EuClF (space group P4/nmm) was studied in r2SCAN, where its net magnetization equals 1.26 T.

AmNaGeO4 (space group Pnma) was studied in r2SCAN, where its net magnetization equals 0.68 T.

Within r²SCAN+U, Ni3CuRb2F12 (space group R-3m) is found to have a net magnetization of 0.14 T and a DOS spin polarization at E_F of 100 %.

Within r2SCAN, LaCe3N4 (space group Cmmm) is found to have a net magnetization of 0.17 T and a DOS spin polarization at E_F of 56 %.

Within r2SCAN, Ti4MgS8 (space group R-3m) is found to have a net magnetization of 0.065 T and a DOS spin polarization at E_F of 39 %.

Within r²SCAN+U+rVV10, CuNi5Br12 (space group C2/m) is found to have a net magnetization of 0.027 T.

RhK2H2F8 (space group P21/c) was studied in r2SCAN, where its net magnetization equals 0.064 T.

In2ZnRh4Fe (space group P4/mmm) was studied in r2SCAN, where its net magnetization equals 0.44 T and its DOS spin polarization at E_F equals -16 %.

Within r2SCAN, Pu3ScRb2O12 (space group C2) is found to have a net magnetization of 0.18 T.

Pd2Y7S2 (space group Imm2) was studied in r2SCAN, where its net magnetization equals 0.034 T and its DOS spin polarization at E_F equals 14 %.

Within r²SCAN+rVV10, Pu3TeBr7 (space group P3m1) is found to have a net magnetization of 0.43 T.

BaSr7Cu4Co4O24 (space group Cm) was studied in r²SCAN+U, where its net magnetization equals 0.30 T and its DOS spin polarization at E_F equals -52 %.

Cr4InMnSe8 (space group F-43m) was studied in r2SCAN, where its net magnetization equals 0.66 T and its DOS spin polarization at E_F equals 90 %.

Am2ThO6 (space group P-3m1) was studied in r2SCAN, where its net magnetization equals 0.95 T and its DOS spin polarization at E_F equals 100 %.

Within r²SCAN+U, PaMnCo2O6 (space group P1) is found to have a net magnetization of 0.40 T.

PtRhNi2 (space group P4/mmm) was studied in r2SCAN, where its net magnetization equals 0.71 T and its DOS spin polarization at E_F equals -63 %.

Within r2SCAN, Ba5Mg4In4 (space group I4/m) is found to have a net magnetization of 0.016 T and a DOS spin polarization at E_F of -31 %.

Ti3MnCu2Se8 (space group R-3m) was studied in r2SCAN, where its net magnetization equals 0.20 T and its DOS spin polarization at E_F equals 86 %.

Within r²SCAN+U, BaCuBe2F8 (space group C2/m) is found to have a net magnetization of 0.073 T.

Pu3RbCs2F12 (space group R-3m) was studied in r2SCAN, where its net magnetization equals 0.40 T.

MnCuS2 (space group Pmma) was studied in r2SCAN, where its net magnetization equals 0.67 T and its DOS spin polarization at E_F equals 93 %.

Within r2SCAN, IrAgRbF6 (space group C2) is found to have a net magnetization of 0.067 T.

Within r2SCAN, ZnV2S4 (space group Ima2) is found to have a net magnetization of 0.37 T.

Within r2SCAN, Co9LaGe4 (space group I4/mcm) is found to have a net magnetization of 0.83 T and a DOS spin polarization at E_F of -23 %.